First-principles data

MACE-MPA-0 (machine-learned potential) run on CaTiP2O8 in C2/m finished: volume = 13 Å³ per atom